DFT (r2SCAN) gives Sn-doped GaAs (F-43m, 6.25% of Ga sites substituted, 1.4×10²¹ cm⁻³) (non-SOC calculation, ordered array of neutral impurities, host at its undoped r2SCAN lattice constants) (remark: not checked against measurements) an Ec(L) − E_CBM in the undoped host of 0.411 eV and a conduction valley shift (EL − Ec)_doped − (EL − Ec)_undoped of -0.004 eV. ωB97M-V/SMD//B3LYP-D4 predicts that hydrolysis of the Ge–Si bond in the SiGe cluster model Ge(SiH3)2(OH)-SiH3 by H2O in aqueous solution (direct reaction in pure water with 3 more waters included explicitly, no intermediate adduct) (remark: this method missed its lab check; ωB97M-V's barriers for Ge and SiGe are far above those from measured etch rates) has a Gibbs energy of activation at 25 °C taken as the largest increase from the reactants or any preceding minimum of 164.1 kJ mol⁻¹ and a base-10 logarithm of the per-bond Eyring rate (s⁻¹) in neat water at 25 °C of -15.9. HISS predicts that V_O near the Al2O3/Al0.25Ga0.75N(0001) interface (1.1 Å into the amorphous Al2O3 from interface 2, the N face, (000-1), of Al0.25Ga0.75N against Al2O3, total charge +1, reaction: H in the O vacancy → the vacancy + H on a nearby anion) (remark: one path at one site in one model; the products have a lower arrangement; not checked against measurements) has a barrier height for the reverse reaction of 1.12 eV and a reaction energy, ΔE of 1.30 eV. DFT (PBEsol) predicts that rutile TiO2 ((111) film at +0.5% biaxial strain, space group C2) (remark: not checked against measurements; its symmetry isn't settled) has a total-energy difference (strained minus stress-free cell) of 1.8 meV per formula unit and an average in-plane normal stress (positive in tension) of 1.8 GPa. r2SCAN+rVV10 on rescaled rev-vdW-DF2 geometries predicts that B diffusion into the Al/Sc-terminated Al3Sc(111) surface (1.1 B atoms per nm², from the lowest-energy adsorption site to the lowest-energy subsurface site at depth ≤ 2.15 Å) (remark: not checked against measurements) has an overall energy barrier without zero-point correction of 0.90 eV. rev-vdW-DF2 predicts that a 5-layer stack of MoS2 in AbA CaC AbA BaB AcA stacking (registry given bottom first, anions in caps) (remark: not checked against measurements) has a vacuum-aligned VBM (upper-side vacuum) of -5.606 eV and an E_CBM w.r.t. the vacuum above the top surface of -4.664 eV. ωB97M-V//r2SCAN+rVV10 predicts that atomic H adsorbed on Ge(111), with one H on each top Ge atom (coverage 0.80 per nm², reacted: H2 (with H from the surface, unbound)) (remark: not checked against measurements; other products may be lower) has a reactive adsorption energy relative to the gas-phase molecule (negative = exothermic) of -1.39 eV. DFT (r2SCAN) gives a Zn atom (bonded to 4 O; 3.34 Å from the defect) at an O vacancy (charge +2; the missing O was bonded to 2 In and 2 Zn; nearest metals Zn at 2.1 Å, In at 2.1 Å, In at 2.5 Å, Zn at 2.7 Å and Zn at 3.3 Å) in amorphous In-Ga-Zn-O (In:Ga:Zn = 1:1:2) (remark: not checked against measurements; a learned potential made the glass; without the cell's charged background, about 0.2 eV higher per unit of positive charge; with the core hole its sign may differ) an initial-state Zn 1s core-level shift (CLS) from the mean Zn binding energy in the defect-free film of 0.37 eV and a Zn 1s BE shift (initial state only, same atom, defective minus pristine) of 0.44 eV.